Calculated properties

PBE0-D3(BJ)/SMD//B3LYP-D4 with 12 explicit outer waters run on the aqueous equilibrium [V(H2O)6]³⁺ + C2H3O2⁻ ⇌ [V(C2H4O2)(OH)(H2O)4]²⁺ + H2O, ligand, in any protonation state: acetate (remark: the same calculation in ωB97M-V/SMD missed its lab check; the method's mean absolute error on like measurements is 3.3 log units) finished: log stability constant (log₁₀ K) at 25 °C = 3.1
ωB97M-V/C-PCM//B3LYP-D4 with no outer waters run on aqueous-phase ligand substitution [Co(H2O)6]²⁺ + C5HF6O2⁻ → [Co(C5HF6O2)(H2O)4]⁺ + 2 H2O, ligand, in any protonation state: hexafluoroacetylacetonate (remark: the same calculation in ωB97M-V/SMD missed its lab check) finished: log stability constant (log₁₀ K) at 25 °C = 9.7
r²SCAN-D4/SMD//B3LYP-D4 with 12 explicit outer waters run on the aqueous equilibrium [FeI(H2O)5]²⁺ + I⁻ ⇌ [FeI2(H2O)4]⁺ + H2O (remark: the same calculation in ωB97M-V/SMD missed its lab check; the method's mean absolute error on like measurements is 2.9 log units) finished: log stability constant (log₁₀ K) at 25 °C = -4.5
r²SCAN-D4/SMD//B3LYP-D4 with 12 explicit outer waters run on aqueous equilibrium [Cu(C3H4N2)2]⁺ + C3H4N2 ⇌ [Cu(C3H4N2)3]⁺, ligand, in any protonation state: imidazole (remark: the same calculation in ωB97M-V/SMD missed its lab check; the method's mean absolute error on like measurements is 2.9 log units) finished: log stability constant (log₁₀ K) at 25 °C = 1.8
ωB97M-V/C-PCM//B3LYP-D4 with no outer waters run on displacement of 2 H2O from aqueous [Ga(H2O)6]³⁺ by one C10H8N2 to form [Ga(C10H8N2)(H2O)4]³⁺, ligand, in any protonation state: 2,2′-bipyridine (remark: the same calculation in ωB97M-V/SMD missed its lab check) finished: log stability constant (log₁₀ K) at 25 °C = 17.7
ωB97M-V/C-PCM//B3LYP-D4 with no outer waters run on reaction [Co(C3H4N2)(H2O)5]³⁺ + C3H4N2 ⇌ [Co(C3H4N2)2(H2O)4]³⁺ + H2O in aqueous solution, ligand, in any protonation state: pyrazole (remark: the same calculation in ωB97M-V/SMD missed its lab check) finished: log stability constant (log₁₀ K) at 25 °C = 9.7
r²SCAN-D4/SMD//B3LYP-D4 with 12 explicit outer waters run on [CeF3(H2O)4] + F⁻ = [CeF4(H2O)3]⁻ + H2O in water (remark: the same calculation in ωB97M-V/SMD missed its lab check; the method's mean absolute error on like measurements is 2.9 log units; Ce's f orbital was held fixed, which can move it by several kJ/mol) finished: log stability constant (log₁₀ K) at 25 °C = -0.3
PBE0-D3(BJ)/SMD//B3LYP-D4 with 12 explicit outer waters run on aqueous equilibrium [Co(H2O)6]³⁺ + C10H12N2O8⁴⁻ ⇌ [Co(C10H12N2O8)]⁻ + 6 H2O, ligand, in any protonation state: ethylenediaminetetraacetate (remark: the same calculation in ωB97M-V/SMD missed its lab check; the method's mean absolute error on like measurements is 3.3 log units) finished: log stability constant (log₁₀ K) at 25 °C = 57.6
LC-ωPBE-D3(BJ)/SMD//B3LYP-D4 with no outer waters run on the aqueous equilibrium [Ru(C3H2O4)(H2O)4] + C3H2O4²⁻ ⇌ [Ru(C3H2O4)2(H2O)2]²⁻ + 2 H2O, ligand, in any protonation state: malonate (remark: the same calculation in ωB97M-V/SMD missed its lab check; the method's mean absolute error on like measurements is 10.4 log units) finished: log stability constant (log₁₀ K) at 25 °C = 10.7
PBE0-D3(BJ)/SMD//B3LYP-D4 with 12 explicit outer waters run on aqueous complexation of [Ge(H2O)4]²⁺ by C6H5O7³⁻ yielding [Ge(C6H5O7)]⁻ plus 4 H2O, ligand, in any protonation state: citrate (remark: the same calculation in ωB97M-V/SMD missed its lab check; the method's mean absolute error on like measurements is 3.3 log units) finished: log stability constant (log₁₀ K) at 25 °C = 19.8
PBE0-D3(BJ)/SMD//B3LYP-D4 with no outer waters run on [Ti(H2O)6]³⁺(aq) + C5H7O2⁻(aq) ⇌ [Ti(C5H7O2)(H2O)4]²⁺(aq) + 2 H2O, ligand, in any protonation state: acetylacetonate (remark: the same calculation in ωB97M-V/SMD missed its lab check; the method's mean absolute error on like measurements is 10.0 log units) finished: log stability constant (log₁₀ K) at 25 °C = 26.5
LC-ωPBE-D3(BJ)/SMD//B3LYP-D4 with no outer waters run on aqueous equilibrium [Y(H2O)8]³⁺ + C10H12N2O8⁴⁻ ⇌ [Y(C10H12N2O8)(H2O)2]⁻ + 6 H2O, ligand, in any protonation state: ethylenediaminetetraacetate (remark: the same calculation in ωB97M-V/SMD missed its lab check; the method's mean absolute error on like measurements is 10.4 log units) finished: log stability constant (log₁₀ K) at 25 °C = 52.4
ωB97M-V/SMD//B3LYP-D4 with no outer waters run on the aqueous equilibrium [Ce(H2O)8]³⁺ + C9H6NO⁻ ⇌ [Ce(C9H6NO)(H2O)6]²⁺ + 2 H2O, ligand, in any protonation state: 8-hydroxyquinolinate (remark: this method missed its lab check; the method's mean absolute error on like measurements is 9.3 log units) finished: log stability constant (log₁₀ K) at 25 °C = 13.8, ΔrG⦵(25 °C) = -78.9 kJ/mol
ωB97M-V/SMD//B3LYP-D4 with 12 explicit outer waters run on ligand exchange reaction [Cd(C3H4N2)(H2O)5]²⁺ + C3H4N2 → [Cd(C3H4N2)2(H2O)4]²⁺ + H2O in water, ligand, in any protonation state: pyrazole (remark: this method missed its lab check; the method's mean absolute error on like measurements is 2.5 log units) finished: log stability constant (log₁₀ K) at 25 °C = 2.8, ΔrG⦵(25 °C) = -16.2 kJ/mol
PBE0-D3(BJ)/SMD//B3LYP-D4 with 12 explicit outer waters run on aqueous equilibrium [Hg(C3H3O4)(OH)(H2O)2] + C3H2O4²⁻ ⇌ [Hg(C3H2O4)2(H2O)2]²⁻ + H2O, ligand, in any protonation state: malonate (remark: the same calculation in ωB97M-V/SMD missed its lab check; the method's mean absolute error on like measurements is 3.3 log units) finished: log stability constant (log₁₀ K) at 25 °C = 0.8
LC-ωPBE-D3(BJ)/SMD//B3LYP-D4 with no outer waters run on the aqueous equilibrium [Cu(H2O)6]²⁺ + C8H4O4²⁻ ⇌ [Cu(C8H4O4)(H2O)5] + H2O, ligand, in any protonation state: phthalate (remark: the same calculation in ωB97M-V/SMD missed its lab check; the method's mean absolute error on like measurements is 10.4 log units) finished: log stability constant (log₁₀ K) at 25 °C = 13.6
PBE0-D3(BJ)/SMD//B3LYP-D4 with no outer waters run on coordination of the NO3⁻ anion to [Sn(NO3)(H2O)3]⁺ in water to yield neutral [Sn(NO3)2(H2O)2] and release one H2O, ligand, in any protonation state: nitrate (remark: the same calculation in ωB97M-V/SMD missed its lab check; the method's mean absolute error on like measurements is 10.0 log units) finished: log stability constant (log₁₀ K) at 25 °C = 1.2
r²SCAN-D4/SMD//B3LYP-D4 with 12 explicit outer waters run on reaction [Hg(C2H7NO)(H2O)3]²⁺ + C2H7NO ⇌ [Hg(C2H7NO)2]²⁺ + 3 H2O in aqueous solution, ligand, in any protonation state: ethanolamine (remark: the same calculation in ωB97M-V/SMD missed its lab check; the method's mean absolute error on like measurements is 2.9 log units) finished: log stability constant (log₁₀ K) at 25 °C = 8.7
ωB97M-V/C-PCM//B3LYP-D4 with no outer waters run on reaction [Hg(C2H3N3)(H2O)5]²⁺ + C2H3N3 ⇌ [Hg(C2H3N3)2(H2O)3]²⁺ + 2 H2O in aqueous solution, ligand, in any protonation state: 1,2,4-triazole (remark: the same calculation in ωB97M-V/SMD missed its lab check; a structure keeps a stray imaginary mode) finished: log stability constant (log₁₀ K) at 25 °C = 5.7
PBE0-D3(BJ)/SMD//B3LYP-D4 with 12 explicit outer waters run on the aqueous equilibrium [VO(H2O)5]²⁺ + SO4²⁻ ⇌ [VO(SO4)(H2O)4] + H2O, ligand, in any protonation state: sulfate (remark: the same calculation in ωB97M-V/SMD missed its lab check; the method's mean absolute error on like measurements is 3.3 log units; a structure keeps a stray imaginary mode) finished: log stability constant (log₁₀ K) at 25 °C = 4.3
r²SCAN-D4/SMD//B3LYP-D4 with 12 explicit outer waters run on aqueous-phase ligand substitution [VO(H2O)5]²⁺ + C2H4NO2⁻ → [VO(C2H4NO2)(H2O)3]⁺ + 2 H2O, ligand, in any protonation state: glycinate (remark: the same calculation in ωB97M-V/SMD missed its lab check; the method's mean absolute error on like measurements is 2.9 log units; a structure keeps a stray imaginary mode) finished: log stability constant (log₁₀ K) at 25 °C = 9.0
LC-ωPBE-D3(BJ)/SMD//B3LYP-D4 with no outer waters run on the aqueous equilibrium [SnCl(H2O)3]⁺ + Cl⁻ ⇌ [SnCl2(H2O)] + 2 H2O (remark: the same calculation in ωB97M-V/SMD missed its lab check; the method's mean absolute error on like measurements is 10.4 log units) finished: log stability constant (log₁₀ K) at 25 °C = 11.1
r²SCAN-D4/SMD//B3LYP-D4 with no outer waters run on ligand exchange reaction [CoI(H2O)5]⁺ + I⁻ → [CoI2(H2O)4] + H2O in water (remark: the same calculation in ωB97M-V/SMD missed its lab check; the method's mean absolute error on like measurements is 10.1 log units) finished: log stability constant (log₁₀ K) at 25 °C = 1.2
r²SCAN-D4/SMD//B3LYP-D4 with no outer waters run on the aqueous equilibrium [Ce(H2O)8]³⁺ + C2F3O2⁻ ⇌ [Ce(C2F3O2)(H2O)8]²⁺, ligand, in any protonation state: trifluoroacetate (remark: the same calculation in ωB97M-V/SMD missed its lab check; the method's mean absolute error on like measurements is 10.1 log units; Ce's f orbital was held fixed, which can move it by several kJ/mol) finished: log stability constant (log₁₀ K) at 25 °C = 3.5